{"formula": "ZnAl", "sg": "P4/nmm, No. 129", "case": "neutral C_i, simulation box of 32 atoms", "xc": "r²SCAN+rVV10", "remark": "doubtful", "density of states within about 0.4 eV of the Fermi level [states/eV per atom]": 0.295}
{"formula": "Nb5TiC6", "sg": "C2/m", "case": "(010) surface, 9.4 Å film", "xc": "PET-OMat-S (machine-learned potential)", "surface energy [J/m²]": 2.9}